Calculated properties

When monoclinic Co5Ba2Ge4 (C2/m, No. 12) is calculated with GAM (remark: doubtful: it includes the strain energy of another functional's geometry), the formation energy is -0.01 eV per atom.
We ran PET-OMat-S (machine-learned potential) on Sr4Ni8GaSiGe2 (Pm) and found that its formation energy is -0.41 eV per atom.
When monoclinic Zr2YCa3N6 (C2/m, No. 12) is calculated with DFT-r2SCAN, the formation energy is -1.59 eV per atom.
We ran DFT-r2SCAN on NbCuAl (I4mm) and found that its formation energy is -0.26 eV per atom.
We ran DFT-HSE06 on monoclinic Nb2TaSc3C6 (C2/m, No. 12) (remark: doubtful: it includes the strain energy of another functional's geometry) and found that its formation energy is -0.78 eV per atom.
When monoclinic Au4Ca3Ge2 (C2/m, No. 12) is calculated with PET-OMAD-S (machine-learned potential), the formation energy is -0.70 eV per atom.
When Y3Zn2Al3 (Cmcm) is calculated with r²SCAN+D3(BJ)-ATM, the formation energy is -0.51 eV per atom.
When tetragonal Pt3Fe2Mo (P4/mmm, No. 123) is calculated with DFT (LDA) (remark: doubtful: it includes the strain energy of another functional's geometry), the formation energy is -0.22 eV per atom.
When monoclinic Zr5SeS3 (Cm, No. 8) is calculated with AM05 (remark: doubtful: it includes the strain energy of another functional's geometry), the formation energy is -1.39 eV per atom.
When Mg2Ge2PSb3 (C2) is calculated with PBEsol+D3, the formation energy is -0.08 eV per atom.
When TaCu5 (P4/mmm) is calculated with DFT-HSE06 (remark: doubtful: it includes the strain energy of another functional's geometry), the formation energy is 0.10 eV per atom.
We ran DFT-PBEsol on cubic WCaBa2O6 and found that its formation energy is -2.90 eV per atom.
We ran r²SCAN-L on tetragonal CuTiZr2 (P4/mmm, No. 123) (remark: doubtful: it includes the strain energy of another functional's geometry) and found that its formation energy is -0.07 eV per atom.
We ran rVV10 on a sheet of MnPtSe4 (C2/m) (1 layer) (remark: not the ground state) and found that its formation energy is -0.25 eV per atom.
We ran SCAN+rVV10 on tetragonal ordered Pd2PtAl0.5In0.5 (I4/mmm, No. 139) and found that its formation energy is -0.57 eV per atom.
We ran DFT-r2SCAN on monoclinic Sn8AgCuCo4 (C2/m, No. 12) and found that its formation energy is 0.07 eV per atom.